DFT results

Within r²SCAN+rVV10, a gain peak (mostly the N-H stretch of hydrogen-bonded NH bonded to two Si; the higher in wavenumber of 2 such) in the infrared difference spectrum (after less before, reacting groups only, field normal to the surface, 20 cm-1 line width) of the step N-H* + SiH2I2 → N-SiH2I* + HI on β-Si3N4(0001) with 6.0 NH2/nm² and 6.0 NH/nm² (1.5 nm² surface cell) (remark: such values missed their lab check in r2SCAN+rVV10; the product may have lower forms) is found to have a wave number (harmonic) of 3314 cm⁻¹.

Within HSE06 at r²SCAN's lattice, a pair made of the O interstitial and substitutional Mg on the Si site (O_i–Mg_Si) in 4H-carborundum (4H polytype, charge -2, C1 symmetry, local vibrational mode: the highest of 2 found about its light atoms, mainly a stretch of C-O) is found to have a wave number within the harmonic approximation of 1268 cm⁻¹.

The band of the bend of OH bonded to two Hf (the highest in wavenumber of 5 such; one mode per cell) at the reacting site after the step O-H* + HfCl4 → O-HfCl3* + HCl on hydroxylated (-111) surface of monoclinic HfO2 with 2.3 terminal OH/nm² and 2.3 bridging OH/nm² (1.3 nm² surface cell) was studied in rev-vdW-DF2 (remark: such values missed their lab check in r2SCAN+rVV10; the product may have lower forms), where its wave number (harmonic) equals 1081 cm⁻¹.

The band of the symmetric C-H stretch of CH3 bonded to Si (3 modes per cell) at the reacting site after the step Si-H* + SiMe3(NMe2) → Si-SiMe3* + HNMe2 on H-passivated Si(100)-2×1 surface made up of H–Si–Si–H dimers (1.2 nm² surface cell) was studied in r²SCAN+rVV10 (remark: the product may have lower forms), where its intensity-weighted mean harmonic frequency equals 3009 cm⁻¹, its Morse-corrected vibrational frequency equals 2880 cm⁻¹ and its harmonic freq. (deuterated, H → D) equals 2161 cm⁻¹.

gaseous Ag(OH)⁻ (doublet, anion of: hydroxosilver) was studied in ωB97X-D3(BJ), where its harmonic wavenumber of normal mode 1 of 3 in order of increasing frequency equals 374 cm⁻¹, its harmonic wavenumber of normal mode 2 of 3 in order of increasing frequency equals 597 cm⁻¹ and its harmonic wavenumber of normal mode 3 of 3 in order of increasing frequency equals 3851 cm⁻¹.

The band of the O-H stretch of OH bonded to Al (5 modes per cell) on OH-terminated α-Al2O3(1-102) with 4.1 terminal OH nm⁻² and 4.1 bridging OH nm⁻² (1.2 nm² surface cell) was studied in PBEsol (remark: such values missed their lab check in r2SCAN+rVV10), where its intensity-weighted mean harmonic frequency equals 3755 cm⁻¹.

Within HSE06 at r²SCAN's lattice, C on O's site next to interstitial K in alpha-quartz SiO2 in P3221 (charge +2, C1 symmetry, local vibrational mode: the only one, in a phonon gap) (remark: its lab check passed, but had no case like this; may lie within the host's longitudinal optical band) is found to have a wave number within the harmonic approximation of 921 cm⁻¹.

Within r²SCAN, a pair made of an O vacancy and a N antisite on the O site (V_O–N_O) in Si2N2O (disilicon dinitride oxide) in Cmc21 (charge -1, Cs symmetry, local vibrational mode: the highest of 2, an asymmetric Si-N-Si stretch) (remark: its lab check passed, but had no case like this; the structure may be metastable in r2SCAN) is found to have a wave number within the harmonic approximation of 1297 cm⁻¹ and a harmonic LVM frequency (defect nitrogen as ¹⁵N instead of ¹⁴N) of 1264 cm⁻¹.

gaseous TaH2⁺ (triplet, cation of: tantalum dihydride) was studied in ωB97X-D3(BJ), where its harmonic wavenumber of normal mode 1 of 3 in order of increasing frequency equals 675 cm⁻¹, its harmonic wavenumber of normal mode 2 of 3 in order of increasing frequency equals 2005 cm⁻¹ and its harmonic wavenumber of normal mode 3 of 3 in order of increasing frequency equals 2018 cm⁻¹.

Within r²SCAN, a pair made of the H interstitial and substitutional C on the S site (H_i–C_S) in 2H-moly disulfide in P63/mmc (2H polytype, at the measured lattice, charge -1, C3v symmetry, local vibrational mode: the 2nd highest of 5, a bend or wag of H across its bond to C, 2-fold degenerate) is found to have a wave number within the harmonic approximation of 847 cm⁻¹ and a harmonic vibrational wavenumber after ¹²C → ¹³C isotopic substitution of the defect's C of 843 cm⁻¹.

Within PBEsol, the band of the C-H stretch of CH3 bonded to N (the 3rd highest in wavenumber of 5 such; one mode per cell) at the reacting site after the step Hf(NMe2)4 → Hf(NMe2)3* + NMe2* on bare Ru(0001) surface (1.0 nm² surface cell) (remark: such values missed their lab check in r2SCAN+rVV10; the product may have lower forms) is found to have a wave number (harmonic) of 2751 cm⁻¹.

gaseous MoI3 (name: molybdenum triiodide) was studied in ωB97X-D3(BJ), where its harmonic wavenumber of normal mode 1 of 6 in order of increasing frequency equals 33 cm⁻¹, its harmonic wavenumber of normal mode 2 of 6 in order of increasing frequency equals 46 cm⁻¹, its harmonic wavenumber of normal mode 3 of 6 in order of increasing frequency equals 47 cm⁻¹, its harmonic wavenumber of normal mode 4 of 6 in order of increasing frequency equals 180 cm⁻¹, its harmonic wavenumber of normal mode 5 of 6 in order of increasing frequency equals 300 cm⁻¹ and its harmonic wavenumber of normal mode 6 of 6 in order of increasing frequency equals 300 cm⁻¹.